Calculated properties

According to r2SCAN, Sc2HfB6 (P6/mmm, #191) has an electronic DOS at the Fermi energy of 0.24 per eV per atom.

At the r²SCAN+U level, Na4Ni5(PO4)2(P2O7)2 (P2_1/c, #14) shows an electron effective mass m* of 20.00 m_0.